First-principles data

| Crystal | Case | Functional | Remark | Result |
|---|---|---|---|---|
| dissociation of adsorbed HCOOH into adsorbed HCO and OH on Ru(10-15) with 1.8 ethylbenzene (PhEt) molecules per nm² already adsorbed | 1.69 nm² cell, PhEt: ethylbenzene | optB88-vdW//rev-vdW-DF2 | the same calculation in rev-vdW-DF2 missed its lab check on clean surfaces' barriers | transition-state energy relative to the separately adsorbed products 1.00 eV |
| transfer of one hydrogen atom from Si3H8* to the surface, leaving SiH3SiHSiH3*, on Co/Si-terminated CoSi(100) with Si preadsorbed at an areal density of 13.7 nm⁻² | 1.17 nm² cell | RPBE//rev-vdW-DF2 | - | transition-state energy relative to the separately adsorbed products 1.91 eV; transition-state level on the energy profile, with the gas-phase reactant as zero 0.84 eV |
| reaction SiH2SiH2* → 2 SiH2* on Si-terminated Mo3Si(110) precovered with 5.9 O per nm² | 1.35 nm² cell | r²SCAN+rVV10//rev-vdW-DF2 | the same calculation in rev-vdW-DF2 missed its lab check on clean surfaces' barriers; the layer rearranges into a higher form than its reference, and a lower one may exist; the saddle has no imaginary mode on a rigid slab | transition-state energy relative to the separately adsorbed products 0.68 eV |
| reaction C2* → 2 C* on Ru/Si-terminated CsCl-type RuSi(110) precovered with 12.3 Si per nm² | 0.97 nm² cell | r²SCAN+rVV10//rev-vdW-DF2 | the same calculation in rev-vdW-DF2 missed its lab check on clean surfaces' barriers; the saddle has no imaginary mode on a rigid slab | transition-state energy relative to the separately adsorbed products 1.59 eV |
| reaction SiH2Cl2* → SiH2Cl* + Cl* on Si-terminated NbSi2(10-12) precovered with 7.8 CH3 per nm² | 1.53 nm² cell | RPBE//rev-vdW-DF2 | the surface itself rearranges; the layer rearranges into a higher form than its reference, and a lower one may exist; may include a further rebuilding of the surface | transition-state energy relative to the separately adsorbed products 1.35 eV |
| reaction SiH3CH3* → CH3* + SiH3* on Si-terminated IrSi(011) (axes b < a < c) precovered with 4.4 PF3 per nm² | 1.57 nm² cell | rev-vdW-DF2 | this method missed its lab check on clean surfaces' barriers; an adsorbed state may be short-lived | transition-state energy relative to the separately adsorbed products 2.33 eV |